At the TASK level, Al₈P₄As₃Sb in P3m1, no. 156 shows a direction-averaged hole mass mh (harmonic mean) of 0.302 m0.
According to r2SCAN meta-GGA, Hf₃ZrO₈ in R3̄m, no. 166 (P = 15 GPa) has a direction-averaged hole mass mh (harmonic mean) of 0.703 m0.
At the DFT (PBEsol) level, Ta₂MoO₈ in Cmm2, no. 35 ([010]–[001] shear strain: +2.25%) (remark: doubtful: the cells may differ in a second way, such as a distortion that only some of them made, so their differences needn't come from the stated change) shows a direction-averaged hole mass mh (harmonic mean) of 2.617 m0 and an E_strained − E_unstrained of 1.080 meV atom⁻¹.
At the DFT-LDA level, KTaO₃ in Pm3̄m, no. 221 ((110) plane strained biaxially by +1%) (remark: doubtful) shows a direction-averaged hole mass mh (harmonic mean) of 1.415 m0.
At the DFT (PBEsol) level, Al₈Sb₇As in Fmm2, no. 42 shows a direction-averaged hole mass mh (harmonic mean) of 0.179 m0, a VRH shear modulus G of 29.78 GPa, a Young's modulus E in the Hill approximation of 75.81 GPa, a νH of 0.273 and an empirically estimated Vickers hardness of 4.496 GPa.
At the r2SCAN meta-GGA level, IrBiS in P2₁3, no. 198 shows a direction-averaged hole mass mh (harmonic mean) of 0.422 m0.
At the TASK level, PbHgZnSe₃ in P3m1, no. 156 shows a direction-averaged hole mass mh (harmonic mean) of 0.644 m0.
According to r2SCAN+D3(BJ), C₁₆H₄Cl₄N₄ in P1̄, no. 2 (P = 1 GPa) (remark: doubtful) has a direction-averaged hole mass mh (harmonic mean) of 1.403 m0.
According to r2SCAN meta-GGA, Cs₂CuBrCl₆ in I4/mmm, no. 139 ([001]–[100] shear strain: +4.5%) (remark: doubtful) has a direction-averaged hole mass mh (harmonic mean) of 0.698 m0.
According to DFT (PBEsol), Cs₂HgSe₂ in C2/m, no. 12 has a direction-averaged hole mass mh (harmonic mean) of 0.777 m0.
According to HLE17, Rb₄KNaSb₂ in P6̄m2, no. 187 has a direction-averaged hole mass mh (harmonic mean) of 1.774 m0.
At the SCAN level, PbHfSe₃ in Amm2, no. 38 shows a direction-averaged hole mass mh (harmonic mean) of 0.496 m0 and a median optical transition energy E_med of 3.337 eV.